DFT results

Crystal, Space group, Case, Functional, Magnetic moment of the vanadium atom in the minimum-energy configuration [Bohr magnetons]
WN, Pm-3m, interstitial vanadium diffusion, PBEsol on r2SCAN geometries, 0